DFT results

With r²SCAN+rVV10, we obtain for LiEuCl3 (R3c) a net magnetic moment of 1.4 μB per atom.

Calculations on MgCu2-type YbNi2 with r²SCAN yield a net magnetic moment of 0.2 μB per atom.